Calculations on SrZnVO₄ (strontium zinc vanadium oxide) (space group No. 107) with DFT (PBE) yield a magnetic moment of 0.1 μB per atom. Calculations on MnCoNi₂ intermetallic (space group No. 47) (ε_[100] = -2.4%, uniaxial) with DFT (PBEsol) yield a magnetic moment of 0.0 μB per atom. Calculations on L11 NiCu (space group No. 166) (+3% [0001] uniaxial strain, lateral dimensions fixed) with DFT (PBEsol) yield a magnetic moment of 0.1 μB per atom. Calculations on a sheet of MnBi2S4 with PBE+U yield a magnetic moment of 0.7 μB per atom.